Simulation summary

Calculations on Ta₂VB₆ in R3̄m with revTPSS (remark: doubtful: it includes the strain energy of another functional's geometry) yield a mixing enthalpy with respect to P6/mmm TaB₂ and P6/mmm VB₂ of 15.13 meV atom⁻¹.